We ran TASK on an O vacancy near the interface of a SiO<sub>2</sub> layer on top of Si<sub>3</sub>N<sub>4</sub> (0.2 Å from interface 1 on the amorphous Si<sub>3</sub>N<sub>4</sub> side) (remark: one site in one model; the carrier is trapped on other atoms nearby; the same calculation in HSE06 missed its lab check) and found that its (0/-1) charge transition level above the a-Si<sub>3</sub>N<sub>4</sub> VBM is 3.08 eV.